{"formula": "fluorinated α-Al2O3(0001) with 15.3 F/nm²", "case": "reaction Al* + 3 F* + CH3SH(g) → Al vacancy + AlF2(SCH3)(g) + HF(g) at a top Al atom (originally bonded to 3 O and 3 F), simulation cell with a 1.37 nm² cross-section parallel to the surface", "xc": "r2SCAN+rVV10", "remark": "this method missed its lab check on which materials etch", "total reaction energy per atom removed [eV]": 5.58}
{"formula": "hydrogen-terminated germanium (111) with one Ge-H bond per top-layer atom", "case": "etch step (*Ge)GeH2Cl + HF(g) + H2O(g) → *GeH + GeH2ClF(g) + H2O(g) (HF breaking the last Ge-Ge back bond, with H2O as the proton's relay), computational cell spanning 1.25 nm² in the surface plane", "xc": "HSE06-D3(BJ)//r2SCAN+rVV10 with a ωB97M-V cluster correction", "remark": "not checked against measurements", "coadsorption energy E_coads of both reactant molecules (negative = bound) [eV]": -0.71, "reaction energy from separated reactants to separated products [eV]": 0.17, "final-state energy relative to the separated reactants (products still adsorbed) [eV]": -0.42, "total desorption energy of the two gaseous products [eV]": 0.59}
{"formula": "amorphous ternary oxide containing indium and gallium in a mole ratio of 3 to 1", "case": "Ga atom (bonded to 4 O; 3.25 Å from the defect) at interstitial H (charge -1; as H on metal; nearest metals Ga at 1.7 Å, In at 2.3 Å, Ga at 2.9 Å, Ga at 3.2 Å and In at 3.3 Å)", "xc": "HSE06 on r2SCAN geometries", "remark": "such values missed their lab check; a learned potential made the glass; usually not the lowest form at this charge; the sign means little, as η is near 1", "⁷¹Ga quadrupole coupling C_Q (eQV_zz/h) [MHz]": -21.2}
{"formula": "SiMe3(NMe2) adsorbed on bare WC(0001), ending in W", "case": "coverage 1.14 per nm², reacted: split into SiC4H12N (on W), CH2 (on W) and H (on W), 1 Si-C and 1 C-H bonds opened", "xc": "r2SCAN+rVV10", "remark": "this method missed its lab check; other products may be lower", "reactive adsorption energy relative to the gas-phase molecule (negative = exothermic) [eV]": -3.79}
{"formula": "baddeleyite-type HfO2", "case": "fluorine-for-oxygen substitution neighboring a zirconium-for-hafnium substitution (F_O–Zr_Hf), charge 0, spin 1/2, on the O site with 3 Hf at a mean 2.08 Å, about C1 symmetry, nucleus: Hf with 7 O at 2.03 to 2.25 Å, 3.37 Å from the atom with the most spin", "xc": "DD-PBE0 on HSE06 geometries", "remark": "hardly checked against measurements for such a metal; the isotropic part lacks core polarization", "Hf-177 isotropic HFCC [MHz]": -5.05, "¹⁷⁷Hf dipolar HFC A_dip (A∥ = A_iso + 2A_dip) [MHz]": 0.61}
{"formula": "one Br atom on free-standing monolayer h-BN with a six-atom hole (one ring)", "xc": "rev-vdW-DF2 on r2SCAN+rVV10 geometries", "remark": "barely checked against measurements", "adsorption energy at the most favorable site (isolated-atom reference, positive if exothermic) [eV]": 3.53, "adsorption energy referenced to ½ Br2, at the deepest site [eV]": -2.29, "lowest-energy-site energy relative to adsorption on the pristine layer [eV]": -2.94}
{"formula": "α-cristobalite SiO2(101) with 4.9 single silanols per nm²", "case": "N atom (in C4H12N2P; bonded to 2 C and P; one of 2 alike) of the adsorbed product of the step O-H* + P(NMe2)3 → O-P(NMe2)2* + HNMe2, coverage 0.61 per nm²", "xc": "r2SCAN on r2SCAN+rVV10 geometries", "remark": "the product may have lower forms", "Bader atomic charge q(N) in the electronic ground state [e]": -1.55, "net Bader charge of the core-ionized nitrogen atom, core-hole charge included [e]": -1.32, "ΔN_Bader of the adsorbate (core-hole state minus ground state, overestimates charge transfer)": 0.13, "initial-state ΔBE(N 1s) range across like atoms (max − min) [eV]": 0.20}
{"formula": "In-Ga-Zn oxide (amorphous, 1:3:6 metal atomic ratio)", "case": "O atom (bonded to 1 Ga and 2 Zn at 1.79 to 1.94 Å), pristine, quenched model 6", "xc": "r2SCAN with semicore states", "remark": "such values missed their lab check; a learned potential made the glass", "nuclear quadrupole coupling constant C_Q of ¹⁷O [MHz]": -4.17}
{"formula": "diffusion of the B interstitial or interstitialcy in bulk diamond-cubic Si", "case": "defect charge state +1", "xc": "HSE06", "remark": "not checked against measurements; no finite-size charge correction", "migration barrier Em [eV]": 0.76}
{"formula": "monoclinic (P21/c) Hf0.5Zr0.5O2 with Ba on 3.12% of the cation sites and compensating vacancies on 1.56% of the O sites", "case": "clamped to the polar phase's (001) plane at +1% biaxial strain, in its own lowest orientation, one quasi-random Zr16Hf15BaO63 cell", "xc": "PBEsol", "remark": "not checked against measurements", "relative energy (polar Pca2_1 film = 0) [meV per formula unit]": -38.4}
{"formula": "amorphous In-Ga-Zn oxide (In:Ga:Zn = 1:3:2)", "case": "Ga atom (bonded to 4 O; 3.10 Å from the defect) at an O vacancy (charge +2; the missing O was bonded to 2 Ga; nearest metals Ga at 1.6 Å, Ga at 2.7 Å, Zn at 2.8 Å, Ga at 3.1 Å and In at 3.5 Å)", "xc": "HSE06 on r2SCAN geometries", "remark": "such values missed their lab check; a learned potential made the glass; includes a lasting rearrangement of the glass; the sign means little, as η is near 1", "⁷¹Ga quadrupole coupling C_Q (eQV_zz/h) [MHz]": -13.1}
{"formula": "amorphous In-Ga-Zn oxide (In:Ga:Zn = 1:4:1)", "case": "In atom (neighbours O at 2.07, 2.09, 2.12, 2.27 and 2.28 Å; nearest metal Ga at 2.97 Å; 3.85 Å from the defect) at an O vacancy holding one H (charge 0; as H on metal; the missing O was bonded to 1 In and 2 Ga; nearest metals Ga at 1.7 Å, In at 2.2 Å, Ga at 2.9 Å, Ga at 3.2 Å and Ga at 3.6 Å)", "xc": "HSE06 on r2SCAN geometries", "remark": "not checked against measurements; a learned potential made the glass; it may ionize in a larger cell; this method's Ga and In couplings were 30 to 70% too small in two measured radicals; the isotropic part lacks core polarization; this form is never the stable one in HSE06", "¹¹⁵In Fermi contact hyperfine coupling [MHz]": 75.0, "¹¹⁵In hyperfine coupling tensor principal component (smallest in magnitude) [MHz]": 75.0, "principal value of A(¹¹⁵In) with the second-largest magnitude [MHz]": 75.0, "strongest principal hyperfine coupling to the indium-115 nucleus [MHz]": 75.0}
{"formula": "1L MoS2 covered by amorphous HfO2", "case": "O atom (bonded to 2 Hf at 2.15 to 2.16 Å with an angle of 132°; 3.1 Å from the defect's centre; 2.1 Å into the amorphous HfO2 from the interface) at an O dangling bond (backed by three Hf) (charge 0; spin moment 1 μB; 2.0 Å into the amorphous HfO2 from the interface) in a stack", "xc": "HSE06 on HSE06+D3(BJ) geometries", "remark": "one small model of the interface; the carrier is trapped on other atoms nearby", "ground-state O partial charge from intrinsic atomic orbitals [e]": -0.47}
{"formula": "H interstitial defect in a-In-Ga-Sn-Zn-O (In:Ga:Sn:Zn = 2:1:1:2 at.)", "xc": "HISS", "remark": "a learned potential made the glass; the activation energy is too high, to judge by measurements on In-Ga-Zn oxides", "standard deviation over samples of the barrier to long-range migration out of the deepest site, charge state +1 [eV]": 0.18}
{"formula": "I-substituted H/4H-SiC(000-1) (one H atop each outermost C, 12.2 H per nm² replaced)", "case": "reaction H(surface) + 1/2 I2(g) → I(surface) + 1/2 H2(g), simulation cell with a 0.98 nm² cross-section parallel to the surface", "xc": "r2SCAN+rVV10", "remark": "this method missed its lab check on metals; a rebuilt layer, which a real surface needn't reach; on the hexagonally stacked one of this polytype's two terraces", "integral reaction energy at this coverage, averaged from zero coverage [eV]": 1.69}
{"formula": "bare IrO2(110)", "case": "etch step *Ir + *OH + HF(g) → *Ir-F + H2O(g) (HF turning OH into H2O; once the site has reacted with 1 HF), 1.20 nm² cell", "xc": "rev-vdW-DF2//r2SCAN+rVV10", "remark": "not checked against measurements; a better way to the gas may need less; a structure isn't fully relaxed; its electronic state is in doubt; other bonds change too; the saddle covers only part of the step", "effective barrier including desorption, defined as the largest rise from any state to a later state [eV]": 2.31}